Formula & System & Method & Remark & ¹⁷O quadrupolar coupling constant C_Q [MHz] & Asymmetry parameter of the nuclear quadrupole interaction \\
\hline
underdense amorphous InGaZnO4 of density 4.75 g/cm³ & O atom (of a hydroxyl; neighbours Ga at 1.85 Å (which has 4 O), Zn at 1.93 Å (4 O); H at 1.014 Å; 1.01 Å from the defect) at interstitial H (charge -1; as a hydroxyl; nearest metals Ga at 2.3 Å, Zn at 2.5 Å, Ga at 2.7 Å, Ga at 2.8 Å and Zn at 3.0 Å) & r²SCAN & such values missed their lab check; a learned potential made the glass; it may ionize in a larger cell; metals trap two of the electrons, and in HSE06 such forms are almost never as stable as charge +1; includes a lasting rearrangement of the glass & 5.94 & 0.32 \\